DFT results

[DFT (LDA)] InGa3Se4 [P3m1, No. 156], Se_i^{0}, 32-atom cell: calculated widest gap near the Fermi level = 0.344 eV, calculated gap between filled and empty levels = 0.344 eV